[r2SCAN, with a whole hole] AlH6LiRb2 (Fm-3m), element: Li, hole: whole: first inflection of the Li K edge with a whole hole = 59.20 eV, first peak of the Li K edge with a whole hole = 59.70 eV, cross-section at the first peak of the Li K edge with a whole hole = 17.73 Mb, tallest peak of the Li K edge with a whole hole = 59.70 eV